Compound & Symmetry & System & Functional & Remark & Result \\
\hline
alpha-quartz silica & P3$_2$21 & O interstitial, charge +1, spin 1/2, about C1 symmetry, nucleus: Si with 4 O at 1.57 to 1.78 Å, 1.78 Å from the atom with the most spin & HSE06 & the isotropic part lacks core polarization & A$_{iso}$(²⁹Si) 11.8 MHz; silicon-29 dipolar hyperfine coupling constant (A∥ − A$_{iso}$)/2 -0.73 MHz \\
amorphous InGaZnO$_4$ & - & O atom (of a hydroxyl; neighbours Zn at 2.10 Å (which has 5 O), In at 2.12 Å (6 O), In at 2.25 Å (6 O); H at 0.975 Å; 0.98 Å from the defect) at interstitial H (charge -1; as a hydroxyl; nearest metals Zn at 2.1 Å, Ga at 2.4 Å, In at 2.5 Å, Zn at 2.6 Å and Zn at 2.7 Å) & HSE06 on r²SCAN geometries & such values missed their lab check; a learned potential made the glass; metals trap two of the electrons, and in HSE06 such forms are almost never as stable as charge +1; includes a lasting rearrangement of the glass & C_Q(¹⁷O) -5.51 MHz; η$_Q$ 0.70 \\
hydroxylated monoclinic HfO2(-111), with 2.3 terminal OH and 2.3 bridging OH per nm² & - & N atom (in C12H30HfN3; bonded to 2 C and Hf, and to Hf of the surface; one of 2 alike) of the adsorbed product of the step O-H* + Hf(NEt2)4 → O-Hf(NEt2)3* + HNEt2, coverage 0.76 per nm² & HSE06 ΔSCF on r²SCAN+rVV10 geometries & its lab check passed, but had no case like this; the product may have lower forms & N 1s core-level binding energy (CLBE, from the surface's pre-adsorption vacuum level, aligned to one measured peak) 402.97 eV \\
single adatom of Cu on Mo(110) with one quarter of its top-layer sites taken by Zn & - & - & RPBE & the same calculation in r2SCAN+rVV10 missed its lab check on metal adatoms; the added element's arrangement is assumed & E$_b$ of the adatom relative to the free atom (negative = bound) -2.861 eV \\
otherwise clean Si(001)-2×1, with its top layer of Ge & - & reaction SiH2CH3* → SiH(CH3)* + H* (decomposition of an adsorbed fragment; the group's H moves to a surface Ge atom that is three or more bonds from its site, and its Si atom bonds to a surface Ge atom that is two bonds from its site) at the two atoms of one dimer (Ge-SiH2CH3 and Ge-H), 2.36 nm² cell & HSE06-D3(BJ)//r²SCAN+rVV10 & not checked against measurements; a state with two lone dangling bonds may have a lower, spin-polarized form & ΔE$_{rxn}$ 0.17 eV \\
diamond cubic silicon & Fd$\bar{3}$m & N-S pair (N$_\text{Si}$–S$_\text{Si}$), charge 0, C3v symmetry, local vibrational mode: the only one, 2-fold degenerate & r²SCAN & - & proportion of the vibrational mode's kinetic energy localised on the nitrogen of the defect 0.78; fraction of the mode's kinetic energy on a Si atom 1.83 Å from the defect's N atom (largest fraction among 3 such atoms) 0.07; 2nd highest kinetic energy distribution (KED) fraction among the 3 silicon atoms 1.83 Å from the defect's nitrogen 0.07; fraction of the mode's kinetic energy on a Si atom 1.83 Å from the defect's N atom (3rd largest fraction among 3 such atoms) 0.07 \\
the reaction SiHF* → SiH* + F* on Ru(0001) & - & - & harmonic transition-state theory on RPBE//rev-vdW-DF2 & a bond is so stretched that an adsorbate may be little more than its pieces; the barrier may be far too high, as the path may not begin at the reactant's lowest pose & log₁₀ of the forward rate constant k$_f$ (s⁻¹) at 200 °C -4.1; log₁₀ of the forward rate constant k$_f$ (s⁻¹) at 300 °C -1.1; log₁₀ of the forward rate constant k$_f$ (s⁻¹) at 400 °C 1.0 \\
a-Si$_3$N$_4$ surface bearing 4.3 NH$_2$ groups and 4.3 NH groups per nm² & - & reaction N-H* + HfCl4 → N-HfCl3* + HCl at a full inhibitor layer of benzoic acid (bound by PhCOOH + NH2* → C7H5O2* + NH3; 4.3 per nm²), less one molecule per cell,, surface cell area 1.16 nm², p = 10 Pa & transition-state theory on rev-vdW-DF2//r²SCAN+rVV10 & not checked against measurements; its edge-sharing tetrahedra may be unusually reactive; one patch of a glass that a learned potential made; the slab has a lower form; with estimated vibrations & log10 of the net turnover frequency in s⁻¹ at 150 °C, neglecting competing reactions -16.3; log10 of the net turnover frequency in s⁻¹ at 250 °C, neglecting competing reactions -13.6; log10 of the net turnover frequency in s⁻¹ at 350 °C, neglecting competing reactions -11.7 \\
gaseous MoF(OH)⁻ & - & sextet, anion of: fluoro(hydroxo)molybdenum & r²SCAN-D4//ωB97X-D3(BJ) & a ground state's spin is unsure & electronic energy of the quartet relative to the sextet 0.25 eV \\
B_i at the (211) twin in C11b MoSi$_2$ & - & 1 solute atom per 0.85 nm² & PBEsol & not checked against measurements & Rice-Wang change in cleavage work per impurity atom (negative when embrittling), impurity at its minimum-energy site on either cleaved surface -0.95 eV \\